DFT results

At the rev-vdW-DF2//r2SCAN+rVV10 level, tetrakis(dimethylamido)hafnium adsorbed on a full inhibitor layer of 3-hexyne (bound by hexyne + H* → C6H11*; 2.7 per nm²), less one molecule per cell, on amorphous WO3 with 4.1 OH per nm² (a model of tungsten's native oxide) (1.46 nm² cell) (remark: not checked against measurements; one patch of a glass that a learned potential made) shows a ΔE_ads for the molecularly adsorbed state (negative = stable) of -0.85 eV.
According to optB88-vdW//r2SCAN+rVV10, MoCl5 adsorbed on a full inhibitor layer of 1,3-diisopropylimidazol-2-ylidene (bound by IiPr → C9H15N2* + ½ H2; 1.7 per nm²) on clean (100) surface of TiN (lateral cell area: 1.78 nm²) (remark: not checked against measurements; its electronic state is in doubt) has a ΔE_ads for the molecularly adsorbed state (negative = stable) of -3.75 eV.
According to ωB97M-V//r2SCAN+rVV10, tetrakis(dimethylamido)hafnium adsorbed on a full inhibitor layer of (dimethylamino)dimethyl(3,3,3-trifluoropropyl)silane (bound by SiMe2(C2H4CF3)(NMe2) + H* → SiC5H10F3* + C2H7N; 1.7 per nm²) on a-HfO₂ slab with 6.7 surface OH per nm² (lateral cell area: 1.19 nm²) (remark: not checked against measurements; one patch of a glass that a learned potential made) has a ΔE_ads for the molecularly adsorbed state (negative = stable) of -0.90 eV.
At the r2SCAN+rVV10 level, pentakis(dimethylamido)tantalum adsorbed on amorphous RuO₂ film on Ru(0001) bearing 3.8 OH/nm² (model of the native oxide on Ru) (lateral cell area: 1.57 nm²) (remark: not checked against measurements; one patch of a glass that a learned potential made) shows a ΔE_ads for the molecularly adsorbed state (negative = stable) of -2.51 eV.
At the optB88-vdW//r2SCAN+rVV10 level, MoO2Cl2 adsorbed on a full inhibitor layer of butanethiol (bound by BuSH → C4H9S* + H*; 4.4 per nm²) on bare NiSi(010), in the setting Pnma, whose b is the shortest axis (1.13 nm² cell) (remark: not checked against measurements; the slab has a lower form) shows a ΔE_ads for the molecularly adsorbed state (negative = stable) of -0.99 eV.
According to r2SCAN+rVV10, tetrakis(ethylmethylamido)hafnium adsorbed on α-cristobalite SiO2(101) with 4.9 NH2 per nm² (1.63 nm² cell) (remark: not checked against measurements; the slab has a lower form; the surface is metastable, as it has a lower form) has a ΔE_ads for the molecularly adsorbed state (negative = stable) of -0.93 eV.
At the ωB97M-V//r2SCAN+rVV10 level, bis(cyclopentadienyl)ruthenium adsorbed on 2×1 reconstruction of Si(100) with one OH and one H coadsorbed on each dimer and OH at the same end of every dimer in a row (lateral cell area: 1.18 nm²) (remark: not checked against measurements) shows a ΔE_ads for the molecularly adsorbed state (negative = stable) of -0.91 eV.
According to r2SCAN+rVV10, (tert-butylimido)tris(dimethylamido)tantalum adsorbed on Cu(111) (clean surface) (lateral cell area: 1.48 nm²) has a ΔE_ads for the molecularly adsorbed state (negative = stable) of -2.03 eV.
According to HSE06-D3(BJ)//r2SCAN+rVV10, tetrakis(dimethylamido)zirconium adsorbed on a full inhibitor layer of acetic acid (bound by AcOH + OH* → C2H3O2* + H2O; 4.5 per nm²) on hydroxylated m-ZrO₂(1̄11) slab carrying 4.5 bridging OH per nm² (lateral cell area: 1.33 nm²) (remark: not checked against measurements) has a ΔE_ads for the molecularly adsorbed state (negative = stable) of -1.07 eV.
At the r2SCAN+rVV10 level, MoCl5 adsorbed on a full inhibitor layer of FC6H4NH2 (bound by FC6H4NH2 → C6H5NF* + ½ H2; 2.6 per nm²) on bare Mo(110) (1.54 nm² cell) (remark: not checked against measurements; the adsorbed precursor is ionized, so this holds only at about one per cell) shows a ΔE_ads for the molecularly adsorbed state (negative = stable) of -2.01 eV.
At the r2SCAN+rVV10 level, MoO2Cl2 adsorbed on a full inhibitor layer of butanethiol (bound by BuSH → C4H9S* + ½ H2; 5.7 per nm²), less one molecule per cell, on Ru(0001) with a (2×2) overlayer of 0.25 ML O in hcp hollow sites (lateral cell area: 1.76 nm²) (remark: not checked against measurements; it binds more strongly between the inhibitors; the reference layer relaxed to a lower form) shows a ΔE_ads for the molecularly adsorbed state (negative = stable) of -0.64 eV.
According to rev-vdW-DF2//r2SCAN+rVV10, MoO2Cl2 adsorbed on a full inhibitor layer of butylphosphonic acid (bound by BuPO3H2 → PC4H10O3* + H*; 2.8 per nm²), less one molecule per cell, on wurtzite-type CoO(0001) surface with a bridging OH coverage of 5.7 nm⁻² (model of the native oxide of Co) (lateral cell area: 1.40 nm²) (remark: not checked against measurements; includes a rearrangement of the surface; this method nearly closes the oxide's gap) has a ΔE_ads for the molecularly adsorbed state (negative = stable) of -1.83 eV.
At the optB88-vdW//r2SCAN+rVV10 level, tricarbonyl(trimethylenemethane)ruthenium adsorbed on a full inhibitor layer of butylphosphonic acid (bound by BuPO3H2 + OH* → PC4H10O3* + H2O; 3.4 per nm²) on model native oxide of Mo: a-MoO₃, 4.1 OH nm⁻² (lateral cell area: 1.46 nm²) (remark: not checked against measurements; one patch of a glass that a learned potential made) shows a ΔE_ads for the molecularly adsorbed state (negative = stable) of -0.72 eV.
According to ωB97M-V//r2SCAN+rVV10, tetrakis(tert-butoxo)hafnium adsorbed on NH₂/OH/NH-terminated amorphous Si₂N₂O (1.7, 3.4 and 3.4 groups/nm², respectively) (lateral cell area: 1.18 nm²) (remark: not checked against measurements; a lower, reacted state exists; crowded by its periodic images; one patch of a glass that a learned potential made; the slab has a lower form) has a ΔE_ads for the molecularly adsorbed state (negative = stable) of -1.50 eV.
At the HSE06-D3(BJ)//r2SCAN+rVV10 level, H2 adsorbed on AlN(0001), with NH2 on three in four of the top Al atoms and NH3 on the rest, carrying the product of Ru(C6H6)(chd) → Ru(C6H6)* + chd (1.00 nm² cell) (remark: not checked against measurements; its electronic state is in doubt; the polar slab has an unscreened field; the precursor's own reaction is doubtful; the reference surface relaxed to a lower form) shows a ΔE_ads for the molecularly adsorbed state (negative = stable) of -0.08 eV.
At the optB88-vdW//r2SCAN+rVV10 level, H2O adsorbed on a full inhibitor layer of butanethiol (bound by BuSH → C4H9S* + ½ H2; 5.4 per nm²) on Pt(111) (clean surface) (lateral cell area: 1.67 nm²) (remark: r2SCAN+rVV10 missed its lab check on layers' densities and losses; the reference surface relaxed to a lower form) shows a ΔE_ads for the molecularly adsorbed state (negative = stable) of -0.22 eV.
At the rev-vdW-DF2//r2SCAN+rVV10 level, tetrakis(dimethylamido)hafnium adsorbed on a full inhibitor layer of phenol (bound by phenol → C6H5O* + H*; 1.7 per nm²) on amorphous Si3N4 with 4.3 NH2 and 4.3 NH per nm² (1.16 nm² cell) (remark: not checked against measurements; one patch of a glass that a learned potential made; the slab has a lower form) shows a ΔE_ads for the molecularly adsorbed state (negative = stable) of -0.99 eV.
At the rev-vdW-DF2//r2SCAN+rVV10 level, MoOCl4 adsorbed on hydroxylated hexagonal La2O3(0001), with 10.0 OH per nm² (1.20 nm² cell) (remark: not checked against measurements; includes a surface proton's move; the adsorbed molecule has a nearly broken bond; the slab has a lower form; the surface has many forms, and lower ones may exist) shows a ΔE_ads for the molecularly adsorbed state (negative = stable) of -3.00 eV.
According to optB88-vdW//r2SCAN+rVV10, (cyclopentadienyl)trimethoxohafnium adsorbed on bare cubic TaN(100), distorted (1.54 nm² cell) (remark: not checked against measurements; a structure isn't fully relaxed; its electronic state is in doubt; the ideal slab's distortion is peculiar to this cell) has a ΔE_ads for the molecularly adsorbed state (negative = stable) of -4.18 eV.
According to rev-vdW-DF2//r2SCAN+rVV10, Mo(CO)6 adsorbed on a full inhibitor layer of trimethoxy(phenyl)silane (bound by SiPh(OMe)3 + H* → SiC8H11O2* + CH4O; 1.8 per nm²) on a-Al₂O₃ slab with 7.2 surface OH per nm² (lateral cell area: 1.11 nm²) (remark: not checked against measurements; one patch of a glass that a learned potential made; the slab has a lower form) has a ΔE_ads for the molecularly adsorbed state (negative = stable) of -0.44 eV.
According to r2SCAN+rVV10, MoOCl4 adsorbed on a full inhibitor layer of aniline (bound by aniline → C6H6N* + ½ H2; 2.7 per nm²) on W(110) (clean surface) (lateral cell area: 1.48 nm²) (remark: not checked against measurements; the inhibitors move aside, over an unknown barrier) has a ΔE_ads for the molecularly adsorbed state (negative = stable) of -3.51 eV.
At the HSE06-D3(BJ)//r2SCAN+rVV10 level, tricarbonyl(trimethylenemethane)ruthenium adsorbed on a full inhibitor layer of aniline (bound by aniline + OH* → C6H6N* + H2O; 4.3 per nm²) on a-InGaZnO₄ slab with 6.9 surface OH per nm² (lateral cell area: 1.16 nm²) (remark: not checked against measurements; one patch of a glass that a learned potential made; the slab has a lower form) shows a ΔE_ads for the molecularly adsorbed state (negative = stable) of -0.56 eV.